Simulation summary

amorphous In-Ga-Zn oxide (In:Ga:Zn = 3:1:1), Zn atom (bonded to 4 O; 2.54 Å from the defect) at interstitial H (charge -1; as a hydroxyl; nearest metals Zn at 2.5 Å, Ga at 2.7 Å, In at 2.7 Å, Zn at 2.7 Å and In at 2.9 Å) by r2SCAN meta-GGA (remark: not checked against measurements; a learned potential made the glass; it may ionize in a larger cell; metals trap two of the electrons, and in HSE06 such forms are almost never as stable as charge +1; without the cell's charged background, about 0.2 eV higher per unit of positive charge; with the core hole its sign may differ) → initial-state Zn 1s binding-energy shift (relative to its element's mean in the defect-free film) 0.18 eV, initial-state Zn 1s binding-energy shift (relative to the same atom without the defect) 0.68 eV
a-Ga-Zn-O (cation ratio Ga:Zn = 2:1), Zn atom (bonded to 4 O; 3.94 Å from the defect) at an O vacancy (charge +2; the missing O was bonded to 2 Ga and 1 Zn; nearest metals Zn at 1.9 Å, Ga at 2.5 Å, Ga at 2.8 Å, Ga at 2.8 Å and Ga at 3.2 Å) by r2SCAN meta-GGA (remark: not checked against measurements; a learned potential made the glass; without the cell's charged background, about 0.2 eV higher per unit of positive charge; with the core hole its sign may differ) → initial-state Zn 1s binding-energy shift (relative to its element's mean in the defect-free film) 0.69 eV, initial-state Zn 1s binding-energy shift (relative to the same atom without the defect) 0.25 eV
a-In-Zn-O (cation ratio In:Zn = 1:1), Zn atom (bonded to 4 O; 3.81 Å from the defect) at an O vacancy holding one H (charge +1; as H on metal; the missing O was bonded to 1 In and 3 Zn; nearest metals In at 1.8 Å, Zn at 2.1 Å, Zn at 2.3 Å, Zn at 3.1 Å and Zn at 3.3 Å) by r2SCAN meta-GGA (remark: not checked against measurements; a learned potential made the glass; includes a lasting rearrangement of the glass; without the cell's charged background, about 0.2 eV higher per unit of positive charge; with the core hole its sign may differ) → initial-state Zn 1s binding-energy shift (relative to its element's mean in the defect-free film) -0.45 eV, initial-state Zn 1s binding-energy shift (relative to the same atom without the defect) 0.05 eV
a-In-Zn-O (cation ratio In:Zn = 1:2), Zn atom (neighbours O at 1.95, 1.96, 1.99 and 1.99 Å; nearest metal Zn at 2.91 Å), quenched, defect-free, sample ID 7 by r2SCAN meta-GGA (remark: not checked against measurements; a learned potential made the glass) → initial-state Zn 1s binding-energy shift (relative to its element's mean in the defect-free film) -0.20 eV
amorphous phase of In-Ga-Zn-O with 1:1:2 cation stoichiometry, Zn atom (bonded to 4 O; 3.60 Å from the defect) at interstitial H (charge +1; as a hydroxyl; nearest metals Zn at 2.4 Å, Zn at 2.6 Å, Ga at 2.6 Å, In at 2.8 Å and Ga at 2.8 Å) by r2SCAN meta-GGA (remark: not checked against measurements; a learned potential made the glass; without the cell's charged background, about 0.2 eV higher per unit of positive charge; with the core hole its sign may differ) → initial-state Zn 1s binding-energy shift (relative to its element's mean in the defect-free film) 0.07 eV, initial-state Zn 1s binding-energy shift (relative to the same atom without the defect) 0.15 eV
a-Ga-Zn-O (cation ratio Ga:Zn = 1:5), Zn atom (bonded to 4 O; 3.67 Å from the defect) (the higher in shift of 2 such) at an O vacancy (charge +2; the missing O was bonded to 2 Ga and 1 Zn; nearest metals Ga at 1.9 Å, Zn at 2.2 Å, Zn at 3.3 Å, Zn at 3.5 Å and Zn at 3.5 Å) by r2SCAN meta-GGA (remark: not checked against measurements; a learned potential made the glass; includes a lasting rearrangement of the glass; without the cell's charged background, about 0.2 eV higher per unit of positive charge; with the core hole its sign may differ) → initial-state Zn 1s binding-energy shift (relative to its element's mean in the defect-free film) 0.10 eV, initial-state Zn 1s binding-energy shift (relative to the same atom without the defect) -0.15 eV
a-In-Zn-O (cation ratio In:Zn = 2:1), Zn atom (neighbours O at 1.94, 1.96, 2.06 and 2.10 Å; nearest metal Zn at 2.93 Å; 3.77 Å from the defect) at interstitial H (charge +1; as a hydroxyl; nearest metals Zn at 2.4 Å, In at 2.5 Å, Zn at 2.5 Å, In at 2.9 Å and Zn at 3.1 Å) by r2SCAN meta-GGA (remark: not checked against measurements; a learned potential made the glass; without the cell's charged background, about 0.2 eV higher per unit of positive charge; with the core hole its sign may differ) → initial-state Zn 1s binding-energy shift (relative to its element's mean in the defect-free film) 0.26 eV, initial-state Zn 1s binding-energy shift (relative to the same atom without the defect) 0.44 eV
amorphous In-Ga-Zn oxide (In:Ga:Zn = 1:3:6), Zn atom (bonded to 4 O; 2.37 Å from the defect) at interstitial H (charge +1; as a hydroxyl; nearest metals Zn at 2.4 Å, Zn at 2.4 Å, Zn at 2.5 Å, Ga at 2.6 Å and Zn at 2.6 Å) by r2SCAN meta-GGA (remark: not checked against measurements; a learned potential made the glass; without the cell's charged background, about 0.2 eV higher per unit of positive charge; with the core hole its sign may differ) → initial-state Zn 1s binding-energy shift (relative to its element's mean in the defect-free film) 0.09 eV, initial-state Zn 1s binding-energy shift (relative to the same atom without the defect) -0.21 eV